## amorphous HfOF2, reaction Hf(NMe2)* + F* + Ga(NMe2)3(g) → Hf(NMe2)2* + GaF(NMe2)2(g) at a top Hf atom (originally bonded to 6 F), 1.39 nm² cell
RPBE//r2SCAN+rVV10 results
remark: not checked against measurements; one site of one small amorphous model
reaction energy of ligand uptake: 0.81 eV

## GaF3(01-12) + 1 GaF3 unit, reaction GaI* + F* + SiI4(g) → GaI2* + SiFI3(g) at the added Ga atom (originally bonded to 6 F), surface area of 2.01 nm² per cell
r2SCAN+rVV10 results
remark: not checked against measurements
reaction energy of ligand uptake: -0.90 eV

## (10-10) LaCl3, reaction La* + SMe2(g) → La(SMe2)* at a top La atom (originally bonded to 8 Cl), surface area of 1.96 nm² per cell
HSE06-D3(BJ)//r2SCAN+rVV10 results
remark: not checked against measurements
reaction energy of ligand uptake: -1.09 eV

## (100) HfF4, reaction Hf(acnac)2* + F* + Hacnac(g) → Hf(acnac)3* + HF(g) (acnac = 4-iminopent-2-en-2-olate) at a top Hf atom (originally bonded to 6 F), surface area of 1.52 nm² per cell
HSE06-D3(BJ)//r2SCAN+rVV10 results
remark: not checked against measurements; a state may be metastable
reaction energy of ligand uptake: 1.16 eV